The (010) surface of Co2AgCu2Al5 (Cm) (6.0 Å film) was studied in PBEsol, where its work function equals 4.64 eV.